First-principles data

bare W(110) surface, reaction [C4H9S]* + WF6 → F* + [C4H9S]WF5* at a full inhibitor layer of butanethiol (bound by BuSH → C4H9S* + ½ H2; 6.1 per nm²), less one molecule per cell,, supercell area 1.48 nm², p_gas = 10 Pa
functional: transition-state theory on rev-vdW-DF2//r2SCAN+rVV10
remark: not checked against measurements; from a constrained structure, not a true saddle; the reference layer relaxed to a lower form; with estimated vibrations
common logarithm of the forward reaction rate coefficient (per second, from the adsorbed state) at 400 °C: 7.7

pristine (100) surface of TiN, reaction [C8H17S]* + Ru(tmm)(CO)3 → [C8H17S]Ru(tmm)(CO)2* + CO (Ru(tmm)(CO)3 = tricarbonyl(trimethylenemethane)ruthenium) at a full inhibitor layer of 1-octanethiol (bound by OctSH → C8H17S* + ½ H2; 5.6 per nm²), less one molecule per cell,, supercell area 1.78 nm², p_gas = 10 Pa
functional: transition-state theory on rev-vdW-DF2//r2SCAN+rVV10
remark: not checked against measurements; from a constrained structure, not a true saddle; its electronic state is in doubt; the reference layer relaxed to a lower form; with estimated vibrations
Arrhenius activation energy for reaction from the adsorbed state (250 °C): 3.41 eV
common logarithm of the forward reaction rate coefficient (per second, from the adsorbed state) at 250 °C: -21.6

bare Ru(0001) surface, tricarbonyl(trimethylenemethane)ruthenium adsorbed on a full inhibitor layer of CF3C2H4SH (bound by CF3C2H4SH → C3H4SF3* + ½ H2; 5.7 per nm²), less one molecule per cell,, surface cell area 1.57 nm²
functional: r2SCAN+rVV10
remark: the reference layer relaxed to a lower form
shortest O–C distance between the molecule and an inhibitor (O in the molecule, C in the inhibitor): 2.88 Å
net Bader charge of the adsorbed molecule: 0.02 e

amorphous HfO2 with 6.7 OH per nm², reaction C5H7O2* + H2O → Hacac + OH* at a full inhibitor layer of acetylacetone (enol) (bound by Hacac + OH* → C5H7O2* + H2O; 3.3 per nm²), 1.19 nm² cell, gas at 10 Pa
functional: transition-state theory on HSE06-D3(BJ)//r2SCAN+rVV10
remark: r2SCAN+rVV10 missed its lab check on layers' densities and losses; a lower path may exist; one patch of a glass that a learned potential made; the saddle may be that of another motion
Arrhenius activation energy for reaction from the adsorbed state (250 °C): 2.00 eV
common logarithm of the forward reaction rate coefficient (per second, from the adsorbed state) at 250 °C: -6.7
log10 of the reverse rate constant in s⁻¹ at 250 °C: 12.0
log10 of the reaction probability at 250 °C: -16.2

amorphous Si3N4 with 4.3 NH2 and 4.3 NH per nm², reaction N-H* + Ru(EtCp)2 → N-Ru(EtCp)* + EtCpH (Ru(EtCp)2 = bis(ethylcyclopentadienyl)ruthenium) at a full inhibitor layer of phenol (bound by phenol → C6H5O* + H*; 1.7 per nm²), less one molecule per cell,, 1.16 nm² cell
functional: ωB97M-V//r2SCAN+rVV10
remark: not checked against measurements; an unconfirmed saddle; its edge-sharing tetrahedra may be unusually reactive; one patch of a glass that a learned potential made; the slab has a lower form
transition-state energy referenced to the reactants at infinite separation: 1.54 eV
surface reaction barrier starting from the adsorbed state: 2.90 eV
inhibitor-induced shift in transition-state energy (inhibited minus uninhibited surface, each at its best site): -0.44 eV

bare Mo(110) versus methylated amorphous SiO2 (a model of SiOCH), with 2.8 Si-CH3 and 1.4 OH per nm², initial uptake of Mo(CO)6 with no inhibitor, precursor at 10 Pa
functional: transition-state theory on optB88-vdW//r2SCAN+rVV10 (no better than guessing on published processes)
remark: r2SCAN+rVV10 missed its lab check on sticking probabilities; first steps on ideal surfaces, not a film's selectivity; one patch of a glass that a learned potential made; the slab may have a lower form; this approach missed its lab check on selectivity; uptake on Mo(110) may be too high
log10 uptake rate on Mo(110) minus log10 uptake rate on SiOCH at 150 °C: 11.0
log10 uptake rate on Mo(110) minus log10 uptake rate on SiOCH at 250 °C: 9.6
log10 uptake rate on Mo(110) minus log10 uptake rate on SiOCH at 350 °C: 8.6

bare Cu(110), reaction [C6H6N]* + MoCl5 → Cl* + [C6H6N]MoCl4* at a full inhibitor layer of aniline (bound by aniline → C6H6N* + ½ H2; 3.7 per nm²), 1.08 nm² cell, gas at 10 Pa
functional: transition-state theory on rev-vdW-DF2//r2SCAN+rVV10
remark: not checked against measurements; a lower path may exist; an unconfirmed saddle; each molecule is taken to wait as the bound ion; the adsorbed precursor is ionized, so this holds only at about one per cell; with estimated vibrations
common logarithm of the forward reaction rate coefficient (per second, from the adsorbed state) at 400 °C: 4.7

bare Mo(110) surface, reaction MoCl5 → MoCl4* + Cl* at a full inhibitor layer of 1,3-diisopropylimidazol-2-ylidene (bound by IiPr → C9H15N2* + ½ H2; 2.0 per nm²), surface cell area 1.54 nm²
functional: r2SCAN+rVV10
remark: not checked against measurements; the reference layer relaxed to a lower form
energy change of reaction from isolated reactants to adsorbed products: -2.96 eV

chlorine-functionalized SiO2(101) in the α-cristobalite phase with 4.9 Cl per nm², reaction Cl* + RuO4 → RuO4Cl* (bound by one of its O in the place of that Cl), surface cell area 1.63 nm²
functional: r2SCAN+rVV10
transition-state Bader charge of the reacting Si atom: 3.30 e
transition-state Bader charge of the reacting Cl atom: -0.67 e
transition-state Bader charge of the reacting Ru atom: 2.41 e
transition-state Bader charge of the reacting O atom: -0.95 e

model native oxide of W: a-WO3, 4.1 OH nm⁻², reaction O-[C6H11]* + Ru(EtCp)2 → O-Ru(EtCp)* + [C6H11]EtCp (Ru(EtCp)2 = bis(ethylcyclopentadienyl)ruthenium) at a full inhibitor layer of 3-hexyne (bound by hexyne + H* → C6H11*; 2.7 per nm²), less one molecule per cell,, supercell area 1.46 nm², p_gas = 10 Pa
functional: transition-state theory on HSE06-D3(BJ)//r2SCAN+rVV10
remark: not checked against measurements; from a constrained structure, not a true saddle; one patch of a glass that a learned potential made; the final products' energy is unknown; with estimated vibrations
log10(net TOF / s⁻¹) at 150 °C, without competing reactions: -57.4
log10(net TOF / s⁻¹) at 250 °C, without competing reactions: -46.6
log10(net TOF / s⁻¹) at 350 °C, without competing reactions: -39.3

disordered RuO2 layer on Ru(0001), with 3.8 OH per nm² (a model of ruthenium's native oxide), reaction Ru(chd)(CO)3 → C9H7O3Ru* + H* (by C-H scission; Ru(chd)(CO)3 = tricarbonyl(1,3-cyclohexadiene)ruthenium), supercell area 1.57 nm², p_gas = 10 Pa
functional: transition-state theory on rev-vdW-DF2//r2SCAN+rVV10
remark: this method missed its lab check on sticking probabilities; a by-product's leaving isn't counted; a lower, reacted state exists; its electronic state is in doubt; one patch of a glass that a learned potential made; the product can fall back, so it assumes a further step that takes 1 s; with estimated vibrations
log10(net TOF / s⁻¹) at 150 °C, without competing reactions: -5.8
log10(net TOF / s⁻¹) at 250 °C, without competing reactions: -5.5
log10(net TOF / s⁻¹) at 350 °C, without competing reactions: -7.0
log10(net TOF / s⁻¹) at 450 °C, without competing reactions: -8.2

bare cubic TaN(100), distorted, reaction MoO2(acac)2 → C10H13MoO6* + H* (by C-H scission, with the H going to the surface's N; MoO2(acac)2 = bis(acetylacetonato)dioxomolybdenum), 1.54 nm² cell
functional: optB88-vdW//r2SCAN+rVV10
remark: r2SCAN+rVV10 missed its lab check on barriers; a structure isn't fully relaxed; crowded by its periodic images; its electronic state is in doubt; other bonds change too; the adsorbed molecule has a nearly broken bond; the ideal slab's distortion is peculiar to this cell
surface reaction barrier starting from the adsorbed state: 1.10 eV